Simulation summary

[B3LYP-D4/C-PCM] SiH3-SiH3 as a silicon cluster model, Si-Si bond oxidized by H2O2(aq), 1 M etchant, +6 explicit H2O, multi-step oxidation (remark: this method missed its lab check): Gibbs free energy at 25 °C of the upper point relative to the lower point (points taken from the ωB97M-V barrier) = 119.3 kJ/mol
[B3LYP-D4/C-PCM] oxidation by aqueous HO2⁻ of the Si–H bond in silicon modeled as a Si(SiH3)3–H cluster, concerted oxidation with 6 additional explicit waters, etchant concentration 1 mol L⁻¹ (remark: this method missed its lab check): Gibbs free energy at 25 °C of the upper point relative to the lower point (points taken from the ωB97M-V barrier) = 98.2 kJ/mol
[B3LYP-D4/C-PCM] Si–Si bond cleavage in the silicon cluster model SiF3-SiF3 by HF in water, 3 additional explicit H₂O, etchant at 1 mol L⁻¹, associative reaction path (remark: this method missed its lab check; rough, as its top isn't a saddle): Gibbs free energy at 25 °C of the upper point relative to the lower point (points taken from the ωB97M-V barrier) = 73.5 kJ/mol
[B3LYP-D4/C-PCM] the aqueous cleavage of the Ta-O bond of TaO(OH)2-OTaO(OH)2 (a cluster model of Ta2O5) by water, 4 further explicit waters, in pure water, hydrolysis (remark: this method missed its lab check; the metal has fewer neighbors than in many solids, so may react far more easily than its film; the metal may hold too few waters; ωB97M-V's barriers on metals are below measured ones; forms with a further bridge, which can be much lower, were left out): Gibbs free energy at 25 °C of the upper point relative to the lower point (points taken from the ωB97M-V barrier) = 62.8 kJ/mol